Relaxed structures from a DFT study of a Ge dangling bond (backed by three Ge) near the interface of HfO2 on Ge(001)

They can include metastable forms and reference structures, such as a clean host or a free molecule. Learned potentials proposed many of the starting structures, and made any amorphous part.

A reaction's end (ClGe88H4Hf37O86, net moment 1 μB), relaxed in r2SCAN:
216
Lattice="11.3521 0 0 0 11.3521 0 -0.0988 -0.4446 27.7928" pbc="T T T"
Ge 0.306 2.438 0.474
Ge 8.133 5.511 0.541
Ge 5.851 7.948 0.508
Ge 11.103 8.732 0.472
Ge 2.618 0.051 0.622
Ge 5.081 3.223 0.633
Ge 3.262 4.975 0.629
Ge 8.797 11.242 0.702
Ge 9.802 7.011 1.686
Ge 7.058 9.784 1.719
Ge 4.171 1.38 1.929
Ge 1.42 4.088 1.937
Ge 4.157 6.892 1.906
Ge 6.891 4.086 2.027
Ge 1.278 9.897 1.987
Ge 10.056 1.397 2.074
Ge 11.262 5.606 3.159
Ge 8.46 8.415 3.242
Ge 5.639 11.234 3.189
Ge 8.455 2.751 3.343
Ge 2.753 8.413 3.257
Ge 2.745 2.679 3.438
Ge 5.597 5.605 3.431
Ge 11.335 11.272 3.511
Ge 7.034 1.279 4.685
Ge 9.869 4.237 4.697
Ge 1.325 6.99 4.655
Ge 7.043 7.058 4.745
Ge 9.834 9.821 4.746
Ge 4.205 9.852 4.665
Ge 4.169 4.154 4.78
Ge 1.38 1.331 4.9
Ge 8.441 -0.08 6.131
Ge 5.632 2.731 6.119
Ge 2.744 5.608 6.114
Ge 8.462 5.644 6.146
Ge 11.288 8.412 6.109
Ge 5.611 8.47 6.133
Ge 11.274 2.819 6.166
Ge 2.827 11.238 6.194
Ge 9.848 1.37 7.542
Ge 7.026 4.193 7.529
Ge 4.159 7.037 7.521
Ge 7.037 9.89 7.548
Ge 4.226 1.354 7.577
Ge 1.351 4.238 7.572
Ge 9.883 7.048 7.575
Ge 1.352 9.819 7.552
Ge 11.288 -0.064 8.929
Ge 5.575 5.62 8.931
Ge 5.64 -0.063 8.965
Ge 2.788 2.812 8.952
Ge 8.472 2.827 8.954
Ge 11.313 5.664 8.99
Ge 2.748 8.412 8.986
Ge 8.476 8.508 8.96
Ge 1.345 1.381 10.315
Ge 7.041 1.405 10.325
Ge 7.009 7.087 10.285
Ge 4.195 9.854 10.323
Ge 4.138 4.261 10.419
Ge 9.907 4.255 10.376
Ge 9.904 9.907 10.431
Ge 1.329 7.059 10.49
Ge 2.817 -0.01 11.665
Ge 5.632 2.824 11.713
Ge 8.495 5.777 11.682
Ge 5.567 8.417 11.745
Ge 8.453 0.019 11.758
Ge -0.016 2.813 11.77
Ge 2.651 5.583 11.944
Ge 11.305 8.518 11.952
Ge 7.2 4.19 12.97
Ge 4.179 1.416 13.072
Ge 6.981 9.95 13.054
Ge 9.787 1.531 13.163
Ge 1.614 9.9 13.216
Ge 4.171 6.992 13.252
Ge 9.887 7.05 13.346
Ge 1.218 4.171 13.436
H 10.807 0.652 14.051
Ge 5.884 5.674 14.292
Ge 5.481 -0.097 14.424
Ge 8.912 3.377 14.506
Ge 8.192 8.432 14.491
Ge 2.751 2.615 14.618
Ge 10.667 5.157 14.722
O 6.804 7.247 14.684
Ge 3.236 8.745 14.684
Ge 0.824 -0.052 15.068
O 4.347 10.103 15.254
H 6.283 0.574 15.544
O 1.96 1.235 15.603
O 3.911 3.29 15.676
O 7.923 3.121 15.909
O 5.832 5.312 16.029
O 2.983 5.787 16.247
O 2.527 8.534 16.248
O 8.059 8.876 16.22
O 11.188 10.619 16.262
Cl 10.753 2.429 16.359
O 8.511 5.967 16.666
Hf 6.656 7.178 16.831
O -0.034 7.897 17.083
O 5.037 8.169 17.112
Hf 4.042 4.513 17.351
Hf 1.825 6.903 17.425
O 4.398 0.644 17.467
O 8.129 0.553 17.515
Hf 7.391 4.226 17.473
O 5.69 3.106 17.65
Hf 4.155 9.891 17.629
O 2.179 10.646 17.668
O 0.28 5.582 17.846
O 2.393 3.286 17.916
Hf 2.489 1.249 18.077
Hf 6.299 1.221 18.096
Hf 0.354 9.681 18.061
Hf 8.2 9.899 18.128
Hf 9.866 6.735 18.195
O 6.196 10.364 18.228
O 5.854 5.713 18.346
O 7.683 7.78 18.506
Hf 9.813 1.579 18.552
O 9.999 10.887 18.654
O 0.593 1.27 18.825
O 2.862 5.635 18.812
O 8.059 2.739 18.855
O 1.891 8.321 18.922
O 8.314 5.292 18.958
O 10.512 3.511 19.101
O 9.97 8.628 19.06
Hf 1.031 4.194 19.166
O 4.075 9.884 19.636
Hf 6.817 6.512 19.932
O 5.862 0.986 20.002
O 2.941 1.064 20.014
O 4.252 3.713 20.058
O 10.255 6.154 20.106
O 0.623 10.256 20.095
O 7.923 10.247 20.155
Hf 9.144 4.171 20.464
O 6.031 8.225 20.549
O 10.077 1.367 20.692
Hf 9.852 10.005 20.744
Hf 5.883 10.288 20.736
O 1.282 2.916 20.803
Hf 3.42 5.414 20.834
Hf 2.466 9.129 20.765
Hf 0.908 0.915 20.945
O 1.316 5.407 20.887
Hf 4.493 2.065 21.084
O 7.903 5.579 21.345
O 3.377 7.377 21.283
O 5.398 5.804 21.452
Hf 10.912 6.634 21.947
O 9.46 8.385 21.882
O 8.105 3.121 21.97
O 10.493 4.376 21.956
O 0.845 8.275 22.022
O 4.161 9.583 22.085
O 1.947 10.828 22.116
O 10.755 10.949 22.343
O 5.352 0.36 22.375
Hf 5.129 7.789 22.409
O 8.105 0.313 22.562
O 3.169 1.789 22.579
Hf 1.005 3.943 22.553
O 3.045 4.483 22.614
Hf 9.448 1.69 22.702
O 5.344 3.173 22.713
Hf 6.797 4.561 22.72
O 6.705 9.292 22.74
O 0.307 1.937 23.075
Hf 3.568 -0.121 23.405
O 6.724 6.76 23.375
Hf 0.595 9.713 23.448
O 0.773 5.833 23.484
O 9.522 6.414 23.452
Hf 8.346 8.166 23.672
Hf 6.711 -0.196 23.929
Hf 3.743 3.272 24.073
O 4.545 7.484 24.327
O 2.446 9.687 24.268
O 9.499 3.378 24.43
O 10.325 8.921 24.451
O 1.652 3.635 24.6
O 9.618 0.923 24.687
O 7.267 4.658 24.656
O 4.91 10.46 24.758
O 8.009 9.876 24.915
O 2.868 1.363 24.957
O 6.967 1.539 24.996
O 4.7 4.747 25.024
O 0.385 -0.316 25.124
Hf 0.881 1.666 25.062
Hf 9.252 5.359 25.111
Hf 6.005 6.298 25.296
Hf 1.384 5.696 25.43
O 8.061 7.025 25.504
Hf 3.618 8.813 25.63
Hf 9.796 10.493 25.616
Hf 8.57 2.27 25.822
O 2.169 7.445 25.851
O 10.937 5.695 26.135
O 10.962 2.315 26.633
O 5.229 7.826 26.665
O 2.438 4.733 26.88
O 8.626 0.443 27.028
H 5.459 2.372 27.024
O 8.576 4.1 26.954
H 0.375 7.925 26.978
O 3.293 9.934 27.268
O 1.436 0.83 27.628
O 6.66 6.04 27.629
O 9.893 9.648 27.621

A reaction's end (ClGe88H4Hf37O86, net moment 1 μB), relaxed in r2SCAN:
216
Lattice="11.3521 0 0 0 11.3521 0 -0.0988 -0.4446 27.7928" pbc="T T T"
Ge 0.304 2.405 0.478
Ge 8.131 5.491 0.533
Ge 5.848 7.924 0.503
Ge 11.105 8.701 0.459
Ge 2.614 0.026 0.618
Ge 5.084 3.187 0.62
Ge 3.271 4.943 0.63
Ge 8.804 11.208 0.701
Ge 9.807 6.978 1.674
Ge 7.062 9.75 1.711
Ge 4.174 1.349 1.919
Ge 1.427 4.05 1.927
Ge 4.164 6.857 1.904
Ge 6.895 4.05 2.011
Ge 1.282 9.858 1.976
Ge 10.065 1.353 2.078
Ge 11.265 5.563 3.141
Ge 2.755 8.374 3.247
Ge 8.463 8.376 3.23
Ge 5.639 11.195 3.174
Ge 8.456 2.709 3.329
Ge 2.746 2.641 3.429
Ge 5.602 5.563 3.425
Ge -0.008 11.221 3.511
Ge 1.328 6.938 4.634
Ge 4.212 9.811 4.65
Ge 7.039 1.232 4.668
Ge 9.876 4.191 4.676
Ge 7.052 7.014 4.733
Ge 9.837 9.768 4.74
Ge 4.173 4.109 4.77
Ge 1.392 1.284 4.891
Ge 5.639 2.68 6.1
Ge 11.267 2.76 6.144
Ge 2.743 5.56 6.1
Ge 8.473 5.595 6.126
Ge 11.288 8.341 6.091
Ge 5.617 8.428 6.117
Ge 8.436 11.218 6.12
Ge 2.848 11.198 6.184
Ge 9.84 1.313 7.528
Ge 7.041 4.141 7.498
Ge 1.345 4.175 7.54
Ge 4.168 6.992 7.497
Ge 1.358 9.76 7.499
Ge 7.036 9.839 7.548
Ge 4.259 1.304 7.578
Ge 9.882 6.987 7.573
Ge 2.789 2.756 8.914
Ge 8.453 2.765 8.947
Ge 5.602 5.572 8.891
Ge 2.758 8.383 8.945
Ge 11.28 11.196 8.876
Ge 5.67 -0.107 8.998
Ge 11.302 5.574 8.976
Ge 8.473 8.454 8.958
Ge 1.384 1.245 10.223
Ge 4.179 4.2 10.345
Ge 7.015 7.022 10.287
Ge 4.205 9.796 10.32
Ge 7.09 1.345 10.395
Ge 9.902 4.145 10.376
Ge 1.34 7.004 10.401
Ge 9.916 9.836 10.42
Ge 2.761 -0.129 11.679
Ge 0.008 2.617 11.669
Ge 5.56 2.732 11.718
Ge 8.488 5.695 11.695
Ge 8.561 -0.024 11.842
Ge 2.746 5.606 11.809
Ge 5.567 8.376 11.75
Ge 0.003 8.457 11.897
Ge 7.052 4.181 12.953
Ge 6.96 9.954 13.039
Ge 4.049 1.375 13.095
Ge 1.304 4.097 13.085
Ge 10.044 1.346 13.338
Ge 4.058 7.088 13.279
Ge 9.861 7.086 13.319
Ge 1.321 10.042 13.268
Ge 10.638 4.934 14.146
Ge 8.817 3.262 14.321
Ge 5.798 5.739 14.294
Ge 5.436 -0.086 14.404
Ge 8.166 8.453 14.491
Ge 2.626 2.666 14.631
O 6.783 7.266 14.683
Ge 3.02 8.932 14.697
O 4.305 10.129 15.253
H 6.255 0.584 15.517
Ge -0.047 0.794 15.482
O 1.646 1.482 15.673
O 3.836 3.326 15.65
O 8.386 3.145 16.012
O 5.879 5.299 16.007
Cl 0.073 4.315 16.071
O 11.263 10.534 16.082
O 8.054 8.906 16.215
O 3.061 5.853 16.291
O 2.552 8.584 16.322
H 10.491 1.696 16.473
O 8.508 6.033 16.675
Hf 6.668 7.193 16.837
O -0.006 7.879 17.047
O 5.062 8.2 17.158
Hf 4.086 4.541 17.346
Hf 7.488 4.254 17.421
O 8.126 0.605 17.522
O 4.4 0.684 17.459
O 5.771 3.125 17.538
Hf 1.881 6.932 17.491
Hf 4.145 9.909 17.63
O 2.179 10.704 17.674
O 2.436 3.337 17.936
Hf 0.38 9.701 17.943
Hf 2.499 1.292 18.038
Hf 6.298 1.255 18.109
Hf 8.195 9.93 18.105
Hf 9.883 6.768 18.236
O 6.208 10.405 18.211
O 5.878 5.725 18.324
O 0.366 5.795 18.258
O 7.694 7.816 18.52
O 10.037 10.902 18.537
Hf 9.785 1.596 18.631
O 0.568 1.402 18.728
O 2.953 5.657 18.845
O 8.048 2.771 18.901
O 8.324 5.314 18.94
O 1.958 8.387 18.909
O 10.49 3.556 18.985
O 10.022 8.643 19.055
Hf 1.05 4.151 19.203
O 4.105 9.931 19.645
Hf 6.812 6.528 19.916
O 5.86 1 20.014
O 2.906 1.088 19.996
O 0.638 10.319 20.027
O 4.272 3.713 20.079
O 7.969 10.282 20.138
O 10.136 6.19 20.2
Hf 9.135 4.197 20.461
O 6.039 8.243 20.549
O 10.067 1.387 20.667
Hf 9.895 9.973 20.708
O 1.258 2.91 20.826
Hf 2.489 9.161 20.751
Hf 5.91 10.305 20.751
Hf 0.92 0.904 20.932
O 1.314 5.4 20.921
Hf 3.422 5.428 20.85
Hf 4.48 2.062 21.093
O 7.853 5.552 21.323
O 3.366 7.398 21.293
O 5.384 5.826 21.458
O 10.494 4.335 21.948
O 9.458 8.409 21.886
O 8.102 3.133 21.977
Hf 10.928 6.641 21.959
O 0.827 8.308 21.979
O 4.173 9.599 22.084
O 1.954 10.836 22.103
O 10.769 10.962 22.301
O 5.354 0.371 22.389
Hf 5.131 7.802 22.405
O 8.094 0.361 22.579
O 3.155 1.784 22.585
Hf 1.005 3.94 22.579
O 3.044 4.471 22.631
Hf 9.45 1.724 22.721
O 5.337 3.159 22.724
Hf 6.778 4.555 22.717
O 6.715 9.314 22.731
O 0.308 1.928 23.091
Hf 3.573 -0.123 23.412
O 9.515 6.408 23.436
O 6.729 6.775 23.368
Hf 0.593 9.725 23.43
O 0.766 5.824 23.505
Hf 8.345 8.171 23.661
Hf 6.716 -0.183 23.94
Hf 3.745 3.267 24.085
O 2.445 9.672 24.25
O 4.548 7.481 24.321
O 9.491 3.361 24.426
O 10.333 8.92 24.435
O 1.65 3.626 24.619
O 7.269 4.665 24.646
O 9.616 0.91 24.687
O 4.911 10.456 24.762
O 8.013 9.872 24.912
O 2.876 1.356 24.968
O 6.963 1.536 25.033
O 4.707 4.747 25.022
O 0.387 -0.323 25.112
Hf 0.89 1.656 25.073
Hf 9.247 5.355 25.1
Hf 6.011 6.3 25.289
Hf 1.379 5.685 25.45
O 8.068 7.022 25.5
Hf 3.615 8.802 25.622
Hf 9.801 10.481 25.614
Hf 8.582 2.252 25.84
O 2.169 7.435 25.852
O 10.926 5.681 26.141
O 10.956 2.293 26.638
O 5.224 7.813 26.663
O 8.575 4.088 26.943
O 2.443 4.722 26.885
O 8.638 0.421 27.034
H 5.458 2.337 27.01
H 0.377 7.906 26.962
O 3.29 9.918 27.258
O 1.43 0.8 27.617
O 6.661 6.022 27.618
O 9.897 9.619 27.611

A reaction's end (ClGe88H3Hf37O86), relaxed in r2SCAN:
215
Lattice="11.3521 0 0 0 11.3521 0 -0.0988 -0.4446 27.7928" pbc="T T T"
Ge 11.07 8.846 0.397
Ge 0.401 2.491 0.49
Ge 8.189 5.547 0.527
Ge 5.882 7.978 0.502
Ge 2.708 0.074 0.6
Ge 8.74 0.036 0.654
Ge 5.145 3.255 0.657
Ge 3.342 5.033 0.678
Ge 9.849 7.063 1.653
Ge 7.092 9.825 1.707
Ge 4.233 1.4 1.942
Ge 1.312 9.922 1.931
Ge 10.103 1.429 2.044
Ge 1.497 4.116 1.96
Ge 6.961 4.122 2.036
Ge 4.237 6.919 1.96
Ge 11.308 5.632 3.143
Ge 2.778 8.432 3.245
Ge 8.5 8.439 3.227
Ge 5.681 11.238 3.202
Ge 8.514 2.767 3.344
Ge 2.804 2.694 3.455
Ge 5.664 5.613 3.467
Ge 0.016 11.275 3.479
Ge 7.096 1.273 4.686
Ge 9.924 4.246 4.694
Ge 1.375 6.986 4.654
Ge 9.883 9.814 4.745
Ge 4.239 9.853 4.667
Ge 4.232 4.149 4.805
Ge 7.107 7.071 4.758
Ge 1.419 1.324 4.885
Ge 5.687 2.704 6.13
Ge 2.788 5.594 6.13
Ge 11.325 8.379 6.109
Ge 5.646 8.459 6.139
Ge 8.48 11.247 6.147
Ge 11.307 2.796 6.164
Ge 8.515 5.635 6.151
Ge 2.864 11.23 6.192
Ge 7.09 4.161 7.526
Ge 4.212 7.017 7.543
Ge 1.396 9.785 7.531
Ge 4.283 1.318 7.59
Ge 9.889 1.334 7.562
Ge 1.386 4.201 7.571
Ge 9.929 7.011 7.597
Ge 7.071 9.857 7.575
Ge 2.817 2.757 8.943
Ge 5.647 5.576 8.93
Ge -0.03 11.207 8.923
Ge 5.679 -0.104 9.014
Ge 8.497 2.78 8.979
Ge -0.016 5.591 9.012
Ge 2.784 8.398 8.988
Ge 8.513 8.46 8.986
Ge 1.405 1.268 10.289
Ge 7.081 7.01 10.329
Ge 7.105 1.34 10.39
Ge 4.202 4.198 10.371
Ge 9.951 4.151 10.422
Ge 4.22 9.812 10.372
Ge 1.351 7.024 10.458
Ge 9.942 9.841 10.46
Ge 2.802 -0.095 11.746
Ge 5.609 2.736 11.728
Ge 8.567 -0.017 11.839
Ge 0.005 2.605 11.752
Ge 2.743 5.569 11.83
Ge 8.561 5.687 11.765
Ge 5.608 8.352 11.753
Ge -0.007 8.435 11.978
Ge 7.134 4.131 12.984
Ge 7.023 9.902 13.038
Ge 4.153 1.374 13.156
Ge 1.328 4.079 13.182
Ge 4.151 6.979 13.248
Ge 1.463 9.921 13.32
Ge 10.013 1.286 13.384
Ge 9.914 7.024 13.472
Ge 10.661 4.823 14.325
Ge 5.857 5.654 14.303
Ge 5.508 -0.165 14.419
Ge 8.826 3.165 14.401
Ge 8.16 8.392 14.547
Ge 3.166 8.76 14.639
Ge 2.603 2.538 14.672
O 6.761 7.218 14.694
Ge 0.268 0.063 14.902
O 4.382 10.018 15.22
H 6.333 0.479 15.547
O 1.573 1.228 15.482
O 5.842 5.203 16.011
O 3.48 2.86 16.13
O 8.351 3.028 16.082
Cl 0.031 3.811 16.152
O 2.593 8.49 16.248
O 7.962 8.839 16.25
O 10.9 10.789 16.344
O 2.99 5.654 16.379
O 8.47 5.953 16.676
Hf 6.579 7.126 16.856
O 0.021 7.924 16.996
O 4.965 8.089 17.19
O 4.346 0.557 17.339
O 8.112 0.505 17.502
O 5.716 3.044 17.55
Hf 7.434 4.193 17.453
Hf 1.829 6.925 17.458
Hf 3.968 4.423 17.575
Hf 4.03 9.831 17.572
O 2.091 10.667 17.57
Hf 2.448 1.324 17.71
Hf 6.238 1.131 17.975
Hf 0.257 9.707 18.047
O 0.272 5.751 18.096
O 2.248 3.334 18.183
Hf 9.812 6.714 18.219
Hf 8.177 9.831 18.165
O 6.117 10.304 18.209
O 5.826 5.636 18.354
O 7.589 7.725 18.53
O 0.513 1.241 18.583
Hf 9.761 1.546 18.562
O 9.862 8.614 18.841
O 8.035 2.721 18.915
O 2.831 5.7 18.923
O 1.868 8.354 18.912
O 9.878 10.889 18.857
O 10.459 3.491 19.026
O 8.301 5.262 18.965
Hf 0.915 4.27 19.332
O 3.964 9.896 19.586
O 2.901 1.134 19.766
O 5.777 0.989 19.872
O 4.265 3.784 19.924
Hf 6.766 6.451 19.934
O 0.593 10.234 20.076
O 7.763 10.191 20.14
O 10.162 6.146 20.244
Hf 9.055 4.061 20.481
O 5.961 8.177 20.521
O 10.07 1.367 20.617
Hf 5.756 10.257 20.585
Hf 1.03 0.868 20.67
Hf 2.426 9.12 20.769
Hf 4.447 2.097 20.916
O 1.259 2.885 20.866
Hf 3.402 5.45 20.884
O 1.234 5.46 21.036
Hf 9.594 10.41 20.975
O 7.824 5.457 21.344
O 3.345 7.379 21.357
O 5.362 5.805 21.496
O 10.447 3.914 21.935
O 9.552 8.598 21.925
O 8.053 3.03 22.049
Hf 10.974 6.774 21.955
O 2.033 10.86 22.003
O 0.907 8.345 22.147
O 4.189 9.574 22.051
O 5.446 0.346 22.231
O 10.916 -0.114 22.385
O 8.377 0.16 22.365
Hf 5.171 7.784 22.416
O 3.225 1.769 22.494
O 5.342 3.166 22.531
O 3.035 4.424 22.579
Hf 9.676 1.862 22.749
Hf 1.009 3.91 22.658
O 6.761 9.239 22.728
Hf 6.776 4.513 22.78
Hf 3.665 -0.1 23.311
O 0.356 2.068 23.419
O 9.531 6.453 23.368
O 6.774 6.72 23.396
O 0.628 5.742 23.548
Hf 0.611 9.894 23.467
Hf 6.825 -0.165 23.742
Hf 8.386 8.22 23.658
Hf 3.861 3.227 24.002
O 4.6 7.502 24.34
O 2.449 9.898 24.317
O 9.551 3.421 24.431
O 10.342 9.072 24.453
O 9.287 0.993 24.62
O 5.019 10.444 24.631
O 1.866 3.71 24.697
O 7.387 4.561 24.741
O 6.72 1.645 24.752
O 4.881 4.743 24.829
O 3.119 1.416 24.939
O 7.98 9.899 24.902
Hf 9.379 5.401 25.078
O 0.299 -0.128 25.154
Hf 1.142 1.736 25.256
Hf 6.084 6.321 25.307
Hf 1.451 5.754 25.458
O 8.137 7.016 25.488
Hf 8.259 2.459 25.639
Hf 3.688 8.893 25.564
Hf 9.723 10.647 25.595
O 2.182 7.554 25.697
O 11.003 5.757 26.187
O 11.173 2.477 26.66
O 5.241 7.831 26.66
O 2.595 4.983 26.933
H 0.283 8.067 26.865
O 8.501 0.608 26.991
H 5.518 2.414 27.038
O 8.637 4.13 26.96
O 3.401 9.966 27.249
O 1.571 0.901 27.591
O 6.698 6.069 27.62
O 9.851 9.789 27.587

A reaction's end (ClGe88H4Hf37O86, net moment 1 μB), relaxed in HSE06:
216
Lattice="11.3521 0 0 0 11.3521 0 -0.0988 -0.4446 27.7928" pbc="T T T"
Ge 0.32 2.415 0.473
Ge 8.124 5.498 0.531
Ge 5.844 7.937 0.492
Ge 11.101 8.714 0.471
Ge 2.632 0.035 0.6
Ge 5.078 3.218 0.65
Ge 3.267 4.975 0.674
Ge 8.808 11.207 0.701
Ge 9.805 6.986 1.683
Ge 7.063 9.759 1.721
Ge 4.178 1.359 1.929
Ge 4.183 6.882 1.933
Ge 1.426 4.057 1.953
Ge 6.901 4.074 2.033
Ge 1.29 9.883 1.975
Ge 10.074 1.365 2.072
Ge 11.269 5.588 3.158
Ge 8.471 8.392 3.243
Ge 5.653 11.218 3.187
Ge 8.474 2.734 3.334
Ge 2.766 8.405 3.257
Ge 2.759 2.654 3.448
Ge 5.621 5.591 3.448
Ge 0.006 11.248 3.516
Ge 1.337 6.975 4.648
Ge 7.054 1.264 4.679
Ge 9.883 4.219 4.695
Ge 4.22 9.84 4.665
Ge 9.849 9.797 4.748
Ge 4.187 4.136 4.784
Ge 7.067 7.042 4.758
Ge 1.399 1.306 4.911
Ge 8.46 -0.092 6.129
Ge 5.656 2.713 6.12
Ge 2.758 5.597 6.108
Ge 11.307 8.389 6.114
Ge 5.628 8.459 6.132
Ge 11.285 2.798 6.159
Ge 8.486 5.626 6.154
Ge 2.857 11.224 6.207
Ge 9.865 1.356 7.548
Ge 7.052 4.174 7.533
Ge 4.173 7.032 7.516
Ge 7.053 9.88 7.545
Ge 4.263 1.338 7.592
Ge 1.369 4.211 7.554
Ge 9.909 7.023 7.587
Ge 1.371 9.806 7.552
Ge 11.312 -0.074 8.93
Ge 2.802 2.795 8.942
Ge 5.593 5.607 8.913
Ge 5.681 -0.075 8.99
Ge 8.493 2.811 8.972
Ge -0.017 5.613 8.988
Ge 2.774 8.412 8.989
Ge 8.501 8.508 8.951
Ge 1.372 1.369 10.321
Ge 7.023 7.083 10.254
Ge 4.213 9.864 10.342
Ge 7.1 1.375 10.368
Ge 4.158 4.246 10.394
Ge 9.947 4.205 10.407
Ge 9.921 9.906 10.429
Ge 1.355 7.02 10.451
Ge 8.522 5.779 11.638
Ge 2.818 -0.017 11.701
Ge 5.62 2.789 11.693
Ge 5.607 8.422 11.729
Ge 8.553 0.043 11.836
Ge 0.017 2.752 11.827
Ge 2.708 5.595 11.915
Ge -0.011 8.484 11.878
Ge 7.161 4.221 12.887
Ge 7.013 9.961 13.042
Ge 4.182 1.436 13.127
Ge 4.184 7.04 13.235
Ge 1.513 9.91 13.195
Ge 9.884 7.08 13.284
Ge 10.004 1.376 13.36
Ge 1.284 4.191 13.401
Ge 5.906 5.712 14.266
Ge 5.491 -0.116 14.423
Ge 8.866 3.376 14.351
Ge 8.203 8.443 14.491
Ge 10.657 5.153 14.568
Ge 3.186 8.811 14.622
Ge 2.645 2.538 14.685
O 6.814 7.268 14.666
Ge 0.361 0.024 14.756
O 4.33 10.108 15.223
O 1.649 1.168 15.345
H 10.561 1.971 15.53
H 6.299 0.532 15.555
O 8.088 3.142 15.897
O 5.895 5.269 15.971
O 3.449 2.827 16.194
O 2.546 8.466 16.183
O 8.067 8.872 16.214
O 11.065 10.692 16.196
O 3.058 5.645 16.367
Cl 10.901 2.748 16.526
O 8.517 5.993 16.639
Hf 6.626 7.169 16.811
O 0.011 7.927 17.045
O 5.051 8.21 17.107
Hf 7.402 4.239 17.413
Hf 1.87 6.908 17.387
O 8.144 0.542 17.535
O 4.412 0.616 17.486
O 5.7 3.098 17.599
Hf 3.937 4.391 17.601
O 2.182 10.701 17.571
O 0.293 5.593 17.722
Hf 4.121 9.899 17.652
Hf 2.485 1.354 17.861
Hf 0.384 9.744 17.955
Hf 6.309 1.217 18.097
Hf 9.902 6.716 18.107
Hf 8.191 9.867 18.13
O 2.192 3.367 18.213
O 5.862 5.708 18.322
O 6.207 10.372 18.296
O 7.652 7.779 18.481
Hf 9.786 1.519 18.648
O 0.565 1.167 18.724
O 9.99 10.828 18.666
O 8.04 2.737 18.839
O 1.982 8.369 18.833
O 8.335 5.293 18.922
O 2.801 5.707 18.915
O 10.494 3.473 19.037
O 9.971 8.555 19.019
Hf 0.868 4.426 19.333
O 4.067 9.93 19.649
O 2.916 1.155 19.865
Hf 6.824 6.518 19.9
O 5.866 1.015 19.999
O 4.273 3.758 19.962
O 10.427 6.013 20.006
O 0.647 10.208 20.026
O 7.974 10.216 20.173
Hf 9.127 4.135 20.427
O 6.026 8.225 20.529
O 10.076 1.439 20.673
Hf 2.471 9.119 20.728
Hf 9.911 9.871 20.697
Hf 5.914 10.295 20.718
Hf 0.985 0.932 20.773
O 1.217 2.948 20.815
Hf 3.434 5.424 20.884
Hf 4.47 2.087 21.025
O 1.339 5.479 21.052
O 7.931 5.581 21.299
O 3.383 7.38 21.298
O 5.414 5.809 21.433
O 9.448 8.275 21.836
O 10.498 4.347 21.918
Hf 10.916 6.58 21.949
O 8.112 3.132 21.951
O 0.801 8.28 21.992
O 1.942 10.835 22.036
O 4.164 9.581 22.063
O 5.343 0.363 22.345
O 10.709 10.929 22.276
Hf 5.147 7.808 22.394
O 3.164 1.778 22.516
O 8.053 0.388 22.569
O 5.345 3.19 22.645
Hf 1 3.912 22.612
O 3.043 4.434 22.613
Hf 9.458 1.69 22.708
Hf 6.815 4.568 22.686
O 6.717 9.299 22.713
O 0.287 1.953 23.178
Hf 3.567 -0.134 23.347
O 6.725 6.76 23.351
Hf 0.577 9.745 23.4
O 0.717 5.781 23.532
O 9.517 6.377 23.456
Hf 8.354 8.137 23.657
Hf 6.705 -0.199 23.92
Hf 3.781 3.242 24.058
O 2.427 9.7 24.225
O 4.554 7.479 24.31
O 9.441 3.346 24.429
O 10.316 8.931 24.399
O 1.709 3.628 24.645
O 7.247 4.663 24.626
O 9.536 0.884 24.684
O 4.892 10.44 24.714
O 2.927 1.358 24.917
O 7.995 9.849 24.895
O 6.896 1.521 25.041
O 4.698 4.726 25.013
O 0.356 -0.306 25.094
Hf 0.941 1.651 25.101
Hf 9.237 5.327 25.115
Hf 5.998 6.288 25.275
Hf 1.373 5.687 25.469
O 8.05 7.007 25.482
Hf 3.606 8.814 25.589
Hf 9.775 10.475 25.599
Hf 8.522 2.229 25.823
O 2.148 7.455 25.799
O 10.913 5.673 26.151
O 10.984 2.297 26.637
O 5.2 7.801 26.659
O 8.545 4.079 26.944
O 2.43 4.808 26.947
O 8.617 0.411 27.035
H 5.451 2.372 27.038
H 0.383 7.903 26.983
O 3.292 9.926 27.236
O 1.466 0.829 27.612
O 6.667 6.043 27.629
O 9.891 9.619 27.611
